DFT results

rhombohedral Na₃LiAu₄Br₈ (space group R3̄m) / DFT (r2SCAN) (remark: doubtful) / hole eff. mass (directional harmonic avg.): 1.590 m₀
(112̄0) rhombohedral In₅N₂As₂Sb surface (space group R3m), 4.0 Å film / DFT (r2SCAN) / ionisation energy: 5.3 eV
(100) monoclinic BaSr₄Ca₈ surface (space group C2/m), 6.3 Å film / DFT (LDA) / density of states within about 0.2 eV of the Fermi energy: 0.909 states/eV per atom
cubic PdAu₇ (space group Fm3̄m), Ag on the Au site (next to 12 Au), 14.3% Ag / r2SCAN+rVV10+SOC / density of states within about 0.4 eV of the Fermi energy: 0.305 states/eV per atom
FeSi-type ruthenium monosilicide, Nb on the Ru site, 1 in 16 / MS1 (remark: doubtful: it includes the strain energy of another functional's geometry) / energy of substitution: 1.2 eV
trigonal Sn₂GeS₃Se₃ (space group P3m1), Cl on the Se site (site 2 of 3), 1 in 12 / SevenNet-l3i5+D3(BJ) (machine-learned potential) / energy of substitution: -1.1 eV
LiNbO3-type zinc metastannate, Zr on the Sn site, 1 in 8 / DD-RSH-CAM / theoretical widest DOS gap near the Fermi level EF: 4.861 eV / theoretical electronic gap between occupied and empty levels: 4.861 eV; vs experiment: undoped ZnSnO3 (R3c): band gap 3.4 eV
cubic CuGaCr₄S₈ (space group F4̄3m), neutral interstitial Cr, 28-atom cell / Hartree-Fock (remark: not the ground state) / total spin magnetic moment of the cell: 30 Bohr magnetons / highest spin magnetic moment among all atomic sites: 3.836 Bohr magnetons
(001) orthorhombic Ca₂BN₂F surface (space group Pnma), 14.9 Å film / hybrid DFT (HSE06) / ionisation energy: 5.2 eV
beta-tungsten diphosphide, Ag on the W site, 25% Ag / DFT (LDA) (remark: doubtful: the average over energy may be far from the value at the Fermi level itself, and can even change the other way) / density of states within about 0.4 eV of the Fermi energy: 0.281 states/eV per atom
Ag2Au6Sn (space group Imm2) / hybrid DFT (HSE06) / ΔHf: 0.0 eV per atom
tetragonal sodium tetrathiotantalate (space group I4̄2m), Ru on the Ta site, 1 in 5 / DFT-PBEsol / total spin magnetic moment of the cell: 1 Bohr magnetons / highest spin magnetic moment among all atomic sites: 0.461 Bohr magnetons